Calculated properties

Formula & Space group & Theory & Result \\
\hline
Fe4Mo3O13 & P1 & r²SCAN+U & volume per atom 25.1 Å3/atom \\
CaCrCl4 & P-1 & r²SCAN+rVV10 & calculated electronic band gap 1.49 eV \\
AuInSe2 & Ibam & r²SCAN+rVV10 & calculated density 7.38 g/cm³; energy relative to the most stable decomposition products 2 meV atom⁻¹; cohesive energy E_c 3.40 eV/atom \\
Li2Mn3Te4 & P-3m1 & r²SCAN+rVV10 & volume per atom 26.1 Å3/atom \\